Task: estimate the r²SCAN result for Mg<sub>2</sub>EuLi<sub>2</sub>Ge<sub>2</sub> [R-3m].
Answer: net magnetic moment 1.00 μB per atom

Q: What does r²SCAN give for Al<sub>3</sub>Mn<sub>2</sub>Cr<sub>4</sub>C<sub>3</sub> [C2/c]?
A: The net magnetic moment is 0.00 μB per atom.

Task: estimate the r²SCAN result for GaCo<sub>3</sub>Y<sub>4</sub> [Pmm2].
Answer: net magnetic moment 0.07 μB per atom

Q: What does r2SCAN+U give for V<sub>2</sub>O<sub>4</sub>B [P2<sub>1</sub>/c]?
A: The net magnetic moment is 0.00 μB per atom.

Q: What does r2SCAN+U give for Ni<sub>9</sub>CuO<sub>10</sub> [P-1]?
A: The net magnetic moment is 0.05 μB per atom.

Q: What does r2SCAN+U give for CrO<sub>5</sub>S [Pnma]?
A: The net magnetic moment is 0.00 μB per atom.

Q: What does r²SCAN give for Cr<sub>4</sub>FeCuSe<sub>4</sub>S<sub>4</sub> [F-43m]?
A: The net magnetic moment is 0.50 μB per atom.

Q: What does r²SCAN give for V<sub>3</sub>CoS<sub>6</sub> [P6<sub>3</sub>22]?
A: The net magnetic moment is 0.00 μB per atom.

Task: estimate the r2SCAN+U result for SnCu<sub>3</sub>Ba<sub>4</sub>O<sub>9</sub> [Pm-3n].
Answer: net magnetic moment 0.00 μB per atom

Task: estimate the r2SCAN+U+rVV10 result for C<sub>10</sub>H<sub>24</sub>CoN<sub>2</sub>O<sub>16</sub>S<sub>2</sub> [P-1].
Answer: net magnetic moment 0.05 μB per atom

Task: estimate the r²SCAN result for MnNi4Au [F-43m].
Answer: net magnetic moment 1.05 μB per atom

Q: What does r²SCAN give for PtNi<sub>3</sub> [P4/mmm]?
A: The net magnetic moment is 0.65 μB per atom.
Experimentally, Ni0.75Pt0.25 (alloy) has a saturation moment per atom of 0.44 μB.